PBEsol run on Hf3Rh4In [R-3m], neutral Hf vacancy (V_Hf) (14-fold site), 32-atom cell, μ_i = μ_i(pure element) finished: formation enthalpy = 2.59 eV
SCAN run on AlB2-type NbB2 [P6/mmm], Br substituting for B, 25% Br finished: DOS within ~0.4 eV of E_F = 0.482 states/eV per atom
HSE06 run on ordered Cd0.75Hg0.25S [Amm2] finished: cell volume per atom = 25.7 Å3/atom
r2SCAN run on CaAg2SiSe4 [I222], (100)-oriented surface, 14.1-Å-thick slab finished: average nearest-neighbour interatomic distance = 2.481 Å, geometric slab thickness excluding atomic radii = 13.49 Å, minimum distance between any two atoms = 2.275 Å
r2SCAN+D3(BJ) run on SrH4O2Cl2 [C2/c], S substituting for Cl, 1 in 8 finished: total magnetization of the cell = 1 Bohr magnetons, largest local magnetic moment (spin contribution) = 0.518 Bohr magnetons
r2SCAN+rVV10 run on Cs2PbSbH [P21/m], (010) surface, 13.9 Å film (remark: doubtful: the gap is so narrow that the bands may be crossed or inverted) finished: calculated minimum direct energy gap = 0.091 eV
PBEsol run on K2CaBr4 [C2/m], (100)-oriented surface, 12.2-Å-thick slab finished: E_vac − E_VBM = 6.12 eV
r2SCAN run on Y2Zn2Al, (100) film, about 10 Å thick (on the ordered crystal's own axes), with La for the outermost Y finished: DOS within ~0.2 eV of E_F = 0.967 states/eV per atom
PBEsol run on AgGa3Al [P63mc], (10-10) surface, 7.7 Å film finished: average nearest-neighbour interatomic distance = 2.702 Å, geometric slab thickness excluding atomic radii = 7.098 Å, minimum distance between any two atoms = 2.635 Å
PBEsol run on TiTaB3 [Cmcm], (001) surface, 6.1 Å film finished: E_surf = 4.09 J m-2
optB88-vdW run on SrLaAsSe [R3m], Bi at the Se position (Bi_Se), 1 of 7 replaced (remark: doubtful) finished: total magnetization of the cell = 0.300 Bohr magnetons, largest local magnetic moment (spin contribution) = 0.059 Bohr magnetons
PET-OMat-S (machine-learned potential) run on CsSe3 [P-1] finished: formation energy per atom = -0.56 eV per atom
HSE06 run on La3Ru [Pnma], Co at the Ru position (Co_Ru), 1 of 8 replaced finished: DOS within ~0.4 eV of E_F = 0.857 states/eV per atom
PBEsol run on CaIr2SiGe [P4/nmm], neutral Ge on the Si site (Ge_Si), 30-atom host supercell finished: DOS within ~0.4 eV of E_F = 0.438 states/eV per atom
HISS run on TlSe-type InGaTe2 [I4/mcm], (100) surface, 4.1 Å film finished: calculated minimum direct energy gap = 1.038 eV
PBEsol run on VMo3 [Immm], (010) surface, 8.7 Å film (remark: doubtful) finished: DOS within ~0.2 eV of E_F = 0.776 states/eV per atom
PET-OMat-S (machine-learned potential) run on BaRhCu2 [R3m] finished: lowest optical-branch frequency at the BZ center (negative for an imaginary mode) = 41.80 cm^-1
r2SCAN run on FeRhPdZn [F-43m], (110)-oriented surface, 4.2-Å-thick slab finished: net magnetic moment μ = 1.06 μB per atom
HSE06 run on Sc2CF2, neutral Sc vacancy in a sheet, 35-atom cell (remark: doubtful) finished: total magnetization of the cell = 1 Bohr magnetons
HSE03 run on ZrP2O7 [Pnnm], (001) surface, 10.9 Å film finished: calculated minimum direct energy gap = 4.090 eV
Stillinger-Weber (force field) run on Cd4ZnHgS3Te3 [Cm] finished: polycrystalline transverse sound velocity = 2.028 km/s, θ_D from elastic constants = 222.0 K
PET-OMAD-S (machine-learned potential) run on V4InAlC2 [P-6m2], (11-20) surface, 5.9 Å film finished: E_surf = 2.69 J m-2
PBEsol run on Mn3Rh2Pt [P-3m1], (10-10)-oriented surface, 11.1-Å-thick slab finished: vacuum work function = 4.41 eV
HISS run on LuPtSn [P31m], neutral Pt on the Sn site (Pt_Sn), 27-atom host supercell finished: DOS within ~0.4 eV of E_F = 0.356 states/eV per atom
LDA run on cadmium germanium diphosphide chalcopyrite, Rh at the Cd position (Rh_Cd), 1 of 8 replaced (remark: doubtful: it includes the strain energy of another functional's geometry) finished: substitution energy E_sub = 0.07 eV
LDA run on stannite CZGeS, Si at the Zn position (Si_Zn), 1 of 4 replaced finished: largest local magnetic moment (spin contribution) = 0.009 Bohr magnetons
HLE16 run on stannite-type CuZn2InS4, (100)-oriented surface, 13.6-Å-thick slab finished: electron affinity (EA) = 4.31 eV
r2SCAN run on Sr2PdGe2 [C2/m] finished: cell parameter a = 11.51 Å, b-axis lattice constant = 4.460 Å, lattice parameter c = 11.25 Å
r2SCAN run on AgCu2Cl4 [P-42m], Zn at the Cu position (Zn_Cu), 1 of 8 replaced finished: DOS within ~0.4 eV of E_F = 0.546 states/eV per atom, spin polarization near E_F = -61.09 %, total magnetization of the cell = 3 Bohr magnetons, largest local magnetic moment (spin contribution) = 0.330 Bohr magnetons
DD-PBE0 run on 9R-BaGeO3 [R-3m] finished: calculated energy gap = 4.21 eV
PBEsol run on Au4Cu5 [I4/mmm] finished: cell parameter a = 8.087 Å, lattice parameter c = 3.828 Å
SevenNet-l3i5+D3(BJ) (machine-learned potential) run on kyanite (Al2SiO5) [P-1], Bi substituting for Al (site 4 of 4), 1 in 8 (remark: doubtful: the cell isn't fully relaxed) finished: substitution energy E_sub = 6.91 eV